{"formula": "Hf5Al", "sg": "P-62m", "case": "with the lattice vectors of Ti5Al", "xc": "DFT-r2SCAN", "density of states within about 0.2 eV of the Fermi level [states/eV per atom]": 0.529}
{"formula": "V5RhSi2", "sg": "P-4m2", "xc": "PET-OMat-S (machine-learned potential)", "shear modulus (Hill average) [GPa]": 98.77, "Young's modulus (Hill average) [GPa]": 252.9, "elastic constant C11 [GPa]": 304.6, "elastic constant C12 [GPa]": 153.8, "elastic constant C13 [GPa]": 102.8, "elastic constant C33 [GPa]": 399.5}